Simulation summary

With PBEsol, we obtain for Cd$_{3}$Zn$_{2}$S$_{2}$Te$_{3}$ (space group Imm2) a formation energy of -0.5 eV per atom.
Calculations on Pd$_{2}$Ni$_{2}$SnGe (space group P$\bar{1}$) with MACE-MPA-0 (machine-learned potential) yield a formation energy of -0.4 eV per atom.
Calculations on Tl$_{2}$MnCl$_{6}$ (space group Fm$\bar{3}$m) with PET-OMat-S (machine-learned potential) yield a formation energy of -1.2 eV per atom.
Calculations on TiSnS$_{2}$Se$_{2}$ (space group Imm2) with PBEsol yield a formation energy of -0.8 eV per atom.